Q: What does DFT-PBEsol give for orthorhombic Mn2PdAu3 in Cmmm?
A: The net magnetization is 0.00 μB/atom.

Task: estimate the DFT (r2SCAN) result for NbFe2Ni5 in I4/mmm (on the lattice of CrFe2Ni5) (remark: doubtful: it relaxed to a cell whose proportions differ from the given one's by over 8%).
Answer: C13 214.4 GPa, C33 298.2 GPa, C44 141.0 GPa, highest spin magnetic moment among all atomic sites 2.816 Bohr magnetons, Voigt-Reuss-Hill Poisson ratio ν_VRH 0.342 and longitudinal acoustic velocity (polycrystalline average) 6.036 km s⁻¹

Task: estimate the LDA (VWN) result for hexagonal TiMoCo6 in P-6m2.
Answer: DOS within ~0.2 eV of E_F 0.959 states/eV per atom

Q: What does MS-B86bl give for cubic CsAsCl6 in F-43m?
A: The electron effective mass is 1.57 m₀.

Task: estimate the DFT (r2SCAN) result for hexagonal Hf2CuCo3 in P6_3/mmc.
Answer: net magnetization 0.53 μB/atom

Task: estimate the DFT-PBEsol result for monoclinic Sr2SnPbO6 in C2/m (remark: doubtful).
Answer: harmonic mean of the directional hole effective masses 1.879 m₀

Task: estimate the hybrid DFT (HSE06) result for triclinic Ru2As2TeSe in P-1.
Answer: calculated smallest valence-to-conduction band gap at the same k-point 1.644 eV

Q: What does MACE-MPA-0 (machine-learned potential) give for monoclinic CaGe4O9 in C2 (+1% biaxial strain in the (010) plane)?
A: The volume is 12.7 Å³/atom.

Task: estimate the HISS result for FeSnPb in Ima2 (spins alternating (100) planes).
Answer: calculated band-gap energy 0.00 eV

Task: estimate the DFT (LDA) result for monoclinic Ti2RhAl5 in C2/m.
Answer: formation energy -0.41 eV/atom

Q: What does TASK give for Y4PdPtN4 in Cmmm?
A: The DOS within ~0.2 eV of E_F is 0.023 states/eV per atom.

Task: estimate the MACE-MPA-0+D3(BJ) (machine-learned potential) result for rhombohedral PtZr3S6Se2 in R-3m (remark: without LO-TO splitting).
Answer: maximum zone-center phonon frequency (no LO-TO splitting) 297 1/cm